First-principles data

formula	symmetry	functional	result
NaAcS2	I41/amd, tetragonal	r2SCAN+rVV10	density ρ 4.79 g/cm³; E_hull (compound itself excluded from the hull) -12 meV per atom; E_coh per atom 4.89 eV atom⁻¹
KBaYWO6	F-43m	r2SCAN	density ρ 6.25 g/cm³; E_hull (compound itself excluded from the hull) -5 meV per atom; E_coh per atom 6.20 eV atom⁻¹
LiPdGa	P-3m1, trigonal	r2SCAN	density ρ 7.25 g/cm³; E_hull (compound itself excluded from the hull) -13 meV per atom; E_coh per atom 3.46 eV atom⁻¹; electronic DOS g(EF) 0.29 per eV per atom
CaV4O11	Cmcm, orthorhombic	r2SCAN	density ρ 2.83 g/cm³; E_hull (compound itself excluded from the hull) 23 meV per atom; E_coh per atom 5.90 eV atom⁻¹
SrGe2O5	P-1	r2SCAN	density ρ 5.42 g/cm³; E_hull (compound itself excluded from the hull) 10 meV per atom; E_coh per atom 5.22 eV atom⁻¹
Sc3Sb2Te	Immm, orthorhombic	r2SCAN+rVV10	density ρ 5.57 g/cm³; E_hull (compound itself excluded from the hull) 14 meV per atom; E_coh per atom 4.68 eV atom⁻¹; electronic DOS g(EF) 0.37 per eV per atom
Ba3Ni2O6	R-3c, rhombohedral	r2SCAN+U	density ρ 6.49 g/cm³; E_hull (compound itself excluded from the hull) 17 meV per atom
TlSe-type In0.5Ga0.5Te	-	r2SCAN	density ρ 5.90 g/cm³; E_coh per atom 2.80 eV atom⁻¹
TaNb5C6	C2/m, monoclinic	r2SCAN	density ρ 8.84 g/cm³; E_hull (compound itself excluded from the hull) 9 meV per atom; E_coh per atom 7.78 eV atom⁻¹; electronic DOS g(EF) 0.33 per eV per atom
ScAlF6	R-3, rhombohedral	r2SCAN	density ρ 2.97 g/cm³; E_hull (compound itself excluded from the hull) -5 meV per atom; E_coh per atom 5.68 eV atom⁻¹
mercury titanate (HgTiO3)	R3c, rhombohedral	r2SCAN+rVV10	density ρ 8.64 g/cm³; E_hull (compound itself excluded from the hull) 50 meV per atom; E_coh per atom 5.00 eV atom⁻¹
PaOsSb	F-43m, cubic	r2SCAN	density ρ 12.67 g/cm³; E_hull (compound itself excluded from the hull) 40 meV per atom; E_coh per atom 6.12 eV atom⁻¹
CdIn7Ga2ON9	P1, triclinic	r2SCAN	density ρ 6.76 g/cm³; E_hull (compound itself excluded from the hull) 60 meV per atom; E_coh per atom 3.76 eV atom⁻¹
FePdP	P4/nmm, tetragonal	r2SCAN	density ρ 8.12 g/cm³; E_hull (compound itself excluded from the hull) 41 meV per atom; E_coh per atom 4.44 eV atom⁻¹; electronic DOS g(EF) 0.50 per eV per atom
HfGeCl6	R-3	r2SCAN+rVV10	density ρ 3.88 g/cm³; E_hull (compound itself excluded from the hull) 33 meV per atom; E_coh per atom 4.00 eV atom⁻¹
InSb2O6	P42/mnm	PBEsol	density ρ 6.58 g/cm³; E_hull (compound itself excluded from the hull) 58 meV per atom; electronic DOS g(EF) 0.16 per eV per atom